At the ωB97X-D3(BJ) level, the transition state for gas-phase ligand exchange between ReF₆ and TiCl₄ to give ReClF₅ and TiCl₃F (doublet path, step 1 of 2) shows a Re-F distance (bond that the reaction breaks) of 1.91 Å, a Re-F Mayer bond order (bond that the reaction breaks) of 0.74, a Ti-Cl distance (bond that the reaction breaks) of 2.25 Å, a Ti-Cl Mayer bond order (bond that the reaction breaks) of 0.90, a Re-Cl distance (bond that the reaction forms) of 2.97 Å and a Re-Cl Mayer bond order (bond that the reaction forms) of 0.28.